First-principles data

r²SCAN predicts that the (101) surface of Li3Pt2In3 (P-4m2, No. 115) has a surface formation energy of 0.8 J/m2.
r²SCAN predicts that the (100) surface of Tl4SrTe3 (I4/mcm) has a surface formation energy of 0.3 J/m2.
r²SCAN gives the (001) surface of HfWRe2N6 (Cmcm, No. 63) a surface formation energy of 2.4 J/m2.
r2SCAN+rVV10 gives the (102) surface of IrTe3 (Pnnm, No. 58) a surface formation energy of 0.7 J/m2.